[ωB97M-V/C-PCM//B3LYP-D4] Ge–Ge bond breaking in Ge(GeH₃)₃–GeH₃ by neutral HF accompanied by H₃O⁺ in aqueous medium, a molecular model of germanium, 3 further explicit H2O molecules, [etchant] 1 M, preassociated, dissociative path (remark: this method missed its lab check; ωB97M-V's barriers for Ge and SiGe are far above those from measured etch rates): free energy of activation ΔG_act (25 °C, max. rise from reactants or any prior minimum) = 206.0 kJ mol⁻¹, base-10 logarithm of the per-bond Eyring rate in s⁻¹ at 25 °C and a pre-associated etchant concentration of 1 mol L⁻¹ = -23.3
[HSE06 hybrid DFT] diamond cubic Si, (Au_Si + Naᵢ) complex, charge +1, spin 1/2, about Cs symmetry, nucleus: Si with 4 Si at 2.35 to 2.36 Å, 3.77 Å from the atom with the most spin, mean of 2 alike (remark: the ground state is unsure; the isotropic part lacks core polarization): smallest-magnitude principal value of the ²⁹Si hyperfine tensor = -10.7 MHz, intermediate-magnitude principal value of the ²⁹Si hyperfine tensor = -11.3 MHz, ²⁹Si principal hyperfine coupling constant of largest magnitude = -24.9 MHz
[LAK on r2SCAN geometries] amorphous indium gallium zinc oxide with an atomic ratio of In:Ga:Zn = 2:3:1, O atom (bonded to 2 Ga and 2 Zn at 1.88 to 2.06 Å), no defects, quench #5 (remark: such values missed their lab check; a learned potential made the glass): C_Q(¹⁷O) = 1.23 MHz
[HSE06 hybrid DFT] diamond-cubic Ge (Fd-3m), S on Ge's site, in its lowest form at each charge: change in charged-state formation energy at E_F = VBM, q = +2, hydrostatic ΔV/V = -1.5% = 25 meV, change in charged-state formation energy at E_F = VBM, q = +2, hydrostatic ΔV/V = +1.5% = -26 meV, ΔE_f at -2% biaxial strain in the (001) plane, lowest-energy defect orientation, q = +2, E_F = E_VBM = 230 meV, ΔE_f at +2% biaxial strain in the (001) plane, lowest-energy defect orientation, q = +2, E_F = E_VBM = 296 meV, change in defect formation energy at -1% strain under uniaxial stress along [110] for charge state +2, most favorable orientation, Fermi level at the VBM = 145 meV, change in defect formation energy at +1% strain under uniaxial stress along [110] for charge state +2, most favorable orientation, Fermi level at the VBM = 74 meV
[transition-state theory with Eckart tunneling on ωB97M-V//ωB97X-D3(BJ)] the gas-phase protolysis SiHCl3 + HBr → SiBrCl3 + H2 (remark: this method missed its lab check on rates): log10 P_rxn (per collision, T = 100 °C, high-pressure limit) = -28.7, log10 P_rxn (per collision, T = 200 °C, high-pressure limit) = -23.5, log10 P_rxn (per collision, T = 300 °C, high-pressure limit) = -20.0, log10 P_rxn (per collision, T = 400 °C, high-pressure limit) = -17.5
[ωB97X-D3(BJ)] the transition state of the gas-phase protolysis InHF2 + H2 → InH2F + HF, singlet path: incipient H–F bond distance = 1.21 angstrom, Mayer bond order of the incipient H···F bond = 0.37
[optB88-vdW//rev-vdW-DF2] conversion of the ring species cyclo[C(CH₃)CH₂CH₂CH₂CH₂]* to cyclo[C(CH₃)CH₂CH₂CH₂CH]* with release of H* onto Hf/N-terminated HfN(100) (remark: not checked against measurements): energy of reaction with all species adsorbed separately = 0.10 eV
[r2SCAN meta-GGA] amorphous indium gallium zinc oxide with an atomic ratio of In:Ga:Zn = 1:3:6, O atom (bonded to 2 Ga and 1 Zn; 3.81 Å from the defect) at an O vacancy with one H 4.0 Å away (charge -1; as H on metal; the missing O was bonded to 2 Ga and 2 Zn; the metals nearest to the vacant site are Ga at 1.3 Å, Zn at 1.8 Å, Zn at 2.0 Å, Zn at 3.1 Å and Ga at 3.6 Å) (remark: not checked against measurements; a learned potential made the glass; metals trap two of the electrons, and in HSE06 such forms are almost never as stable as charge +1; includes a lasting rearrangement of the glass; without the cell's charged background, about 0.2 eV higher per unit of positive charge; with the core hole its sign may differ): O 1s binding energy shift without final-state effects, relative to the O average in the defect-free film = -0.04 eV, initial-state chemical shift of the O 1s XPS binding energy from the same atom's defect-free value = -0.09 eV
[r2SCAN meta-GGA] indium gallium oxide (amorphous, 3 In per 1 Ga), In atom (bonded to 5 O; 3.84 Å from the defect) at an O vacancy (charge +2; the missing O was bonded to 2 In and 2 Ga; nearest metals Ga at 2.0 Å, Ga at 2.1 Å, In at 2.6 Å, In at 2.7 Å and In at 3.6 Å) (remark: not checked against measurements; a learned potential made the glass; without the cell's charged background, about 0.2 eV higher per unit of positive charge; with the core hole its sign may differ): In 1s binding energy shift without final-state effects, relative to the In average in the defect-free film = 0.21 eV, initial-state chemical shift of the In 1s XPS binding energy from the same atom's defect-free value = -0.05 eV
[HISS] interstitial C near the interface of amorphous Al2O3 on amorphous InGaZn4O7, 0.1 Å into the amorphous Al2O3 from interface 2, bonded to 2 O + 1 Zn at charge +3, bonded to 1 Ga + 1 O + 1 Zn at charge 0 (remark: one site in one model; the glass itself may hold the carrier; includes a wider rearrangement of the stack; the defect moves or rebonds away from this site; the same calculation in HSE06 missed its lab check): thermodynamic transition level ε(+3/+2) relative to the valence band maximum of amorphous InGaZn₄O₇ = 0.94 eV
[DFT (PBEsol)] amorphous InGaZnO₄ with a surface OH density of 6.9 nm⁻², band of the bend of OH bonded to Ga and In (the highest in wavenumber of 4 such; one mode per cell) at the reacting site before the step O-SiH2(NEt2)* + H2O → O-SiH2(OH)* + HNEt2 (earlier: SiH2(NEt2)2 binds at O-H and loses NEt2 as HNEt2), computational cell 1.2 nm² in area (remark: such values missed their lab check in r2SCAN+rVV10; one small patch, and a learned potential made the glass): harmonic normal-mode frequency = 1156 cm-1
[rev-vdW-DF2 with HSE06 band edges] rhombohedral Bi₂Te₃, Br_Te, at the 3a Wyckoff position, CN = 6 (Bi), d_avg = 3.27 Å, Δμ_i = 0 for all exchanged species, referenced to the pure elements (remark: not checked against measurements): formation energy ΔE_f with the Fermi level at the center of the bandgap = -0.61 eV, q minimizing the formation energy E_f(q) at E_F = E_g/2 above the VBM = 1 e